DFT results

| Formula | Case | Functional | Remark | Bulk energy of the parent phase with respect to monoclinic P21/c bulk [meV per cation] |
|---|---|---|---|---|
| substrate-free HfO2 film with a thickness of 7 cation layers, cut parallel to the (101) plane of the polar Pca21 crystal | c as the polar axis, unpassivated | r²SCAN on r²SCAN+rVV10 geometries | not checked against measurements | 61.7 |
| substrate-free ZrO2 film with a thickness of 2 cation layers, cut parallel to the (010) plane of the polar Pca21 crystal | c as the polar axis, unpassivated | one-shot HSE06 on r²SCAN+rVV10 orbitals and geometries | not checked against measurements | 62.4 |